DFT results

We ran r2SCAN+rVV10 on ZrO2 in the polar orthorhombic Pca2_1 structure with Gd replacing 6.25% and Ce replacing 3.12% of the cations, charge-balanced by vacancies on 1.56% of the O sites (stress-free, Zr29Gd2CeO63 SQS supercell, one configuration) (remark: not checked against measurements) and found that its mean electronic dielectric constant is 5.05.
When HfO2 in the tetragonal P42/nmc structure with Co replacing 9.38% of the cations, charge-balanced by vacancies on 4.69% of the O sites (stress-free, Hf29Co3O61 SQS supercell, one configuration) is calculated with r2SCAN+rVV10 (remark: not checked against measurements; the tetragonal cell is distorted, and is tetragonal only on average), the mean electronic dielectric constant is 4.72.
When Sc/V co-doped tetragonal ZrO2 (P42/nmc) with 9.38% Sc and 9.38% V on the cation sites (stress-free, Zr26Sc3V3O64 SQS supercell, one configuration) is calculated with DFT-LDA (remark: not checked against measurements; the cell is held, and may deform if free), the mean electronic dielectric constant is 5.75.
We ran DFT (PBEsol) on HfO2 in the tetragonal P42/nmc structure with Gd replacing 6.25% of the cations, charge-balanced by vacancies on 1.56% of the O sites (epitaxially strained to the (111) plane of the polar phase at +3% biaxial strain, in its own lowest-energy orientation, single Hf30Gd2O63 SQS) (remark: not checked against measurements; the tetragonal cell is distorted, and is tetragonal only on average) and found that its mean electronic dielectric constant is 5.03.
We ran DFT (PBEsol) on HfO2 in the tetragonal P42/nmc structure with Lu replacing 12.5% of the cations, charge-balanced by vacancies on 3.12% of the O sites (stress-free, Hf28Lu4O62 SQS supercell, one configuration) (remark: not checked against measurements; the tetragonal cell is distorted, and is tetragonal only on average) and found that its mean electronic dielectric constant is 5.06.
We ran DFT (PBEsol) on Si-doped t-HfO2 (P42/nmc, 6.25% Si on cation sites) (epitaxially strained to the (001) plane of the polar phase at -3% biaxial strain, in its own lowest-energy orientation, single Hf30Si2O64 SQS) (remark: not checked against measurements; the tetragonal cell is distorted, and is tetragonal only on average) and found that its mean electronic dielectric constant is 4.99.
We ran DFT (PBEsol) on cation-codoped polar orthorhombic HfO2 containing Al (6.25% of cation sites) and V (6.25% of cation sites) (stress-free, Hf28Al2V2O64 SQS supercell, one configuration) (remark: not checked against measurements) and found that its mean electronic dielectric constant is 5.30.
When tetragonal (P42/nmc) HfO2 with La on 12.5% of the cation sites and Nb on 12.5% of the cation sites (stress-free, one quasi-random Hf24La4Nb4O64 cell) is calculated with HSE06 hybrid DFT (remark: not checked against measurements; the tetragonal cell is distorted, and is tetragonal only on average), the mean electronic dielectric constant is 4.49.
We ran HSE06 hybrid DFT on polar orthorhombic (Pca21) HfO2 with Ce on 12.5% of the cation sites (stress-free, Hf28Ce4O64 SQS supercell, one configuration) (remark: not checked against measurements) and found that its mean electronic dielectric constant is 4.57.
When Ce-doped t-ZrO2 (P42/nmc, 6.25% Ce on cation sites) (epitaxially strained to the (111) plane of the polar phase at +3% biaxial strain, in its own lowest-energy orientation, single Zr30Ce2O64 SQS) is calculated with r2SCAN+rVV10 (remark: not checked against measurements; the tetragonal cell is distorted, and is tetragonal only on average), the mean electronic dielectric constant is 5.16.
When tetragonal (P42/nmc) Hf0.5Zr0.5O2 with Si on 6.25% of the cation sites (clamped to the polar phase's (001) plane at -3% biaxial strain, in its own lowest orientation, one quasi-random Hf15Zr15Si2O64 cell) is calculated with r2SCAN+rVV10 (remark: not checked against measurements; the tetragonal cell is distorted, and is tetragonal only on average), the mean electronic dielectric constant is 4.77.
When ZrO2 in the tetragonal P42/nmc structure with Pb replacing 3.12% of the cations, charge-balanced by vacancies on 1.56% of the O sites (stress-free, Zr31PbO63 SQS supercell, one configuration) is calculated with r2SCAN+rVV10 (remark: not checked against measurements), the mean electronic dielectric constant is 5.16.